First-principles data

Formula	Space group	Case	Theory	Remark	Result
rhombohedral ordered HgS0.2Se0.4Te0.4	R3m, #160	(11-20) facet, 6.6 Å film	PBEsol	-	conduction band minimum below the vacuum level 4.44 eV
Sc2InN3	Immm	(001) surface, 14.4 Å film	LDA	-	E_vac − E_VBM 4.07 eV
rhombohedral MgCo4O8	R3m, #160	neutral missing Co atom (VCo) (4-fold site), 26-atom cell	PBEsol	-	mean radial displacement of the defect's first coordination shell (positive outward) 0.144 angstrom; displacement d_max of the most displaced host atom 0.221 angstrom
cubic FeCo3	Pm-3m, #221	(111) facet, 8.0 Å film	LDA	-	workfunction 5.34 eV
triclinic Re18SeN5	P1, #1	close pair	r2SCAN	doubtful: it includes the strain energy of another functional's geometry	pair binding energy (negative = bound) -0.592 eV
trigonal TiSi3C4	P3m1, #156	(11-20) facet, 7.8 Å film	LDA	-	computed bandgap energy 0.76 eV
HfWNi4	-	(100)-oriented film, about 8 Å thick ({001} on the underlying tetragonal axes)	WC	-	workfunction 4.96 eV
orthorhombic GeS	-	Ag dopant on a Ge site (AgGe), 25% Ag	rev-vdW-DF2	-	mean dopant–neighbour distance over the 3 closest atoms 2.671 angstrom; per-atom volume change ΔV/V_0 -6.173 %
FeMo	Pm-3m	-	PBEsol	-	computed bandgap energy 0.00 eV
triclinic GeSi3C	P1, #1	O dopant on a C site (OC) (next to 3 Ge and 1 Si), 1 in 6	r2SCAN	doubtful: it includes the strain energy of another functional's geometry	substitution energy -2.56 eV
PtPdGe2	Pmn21	-	PBEsol	-	formation enthalpy -0.52 eV per atom
Cs4SnGeI7Cl5	P1	-	LDA	doubtful: it includes the strain energy of another functional's geometry	Cs4SnGeCl12–Cs4SnGeI12 mixing energy (R-3m endmembers as reference) 27.72 meV atom⁻¹